Simulation summary

crystal & symmetry & method & relative mass increase Δm/m_0 for the first Cu uptake step [%] \\
\hline
Zr2Ni2Si3 & C2/m & r²SCAN & 12.4 \\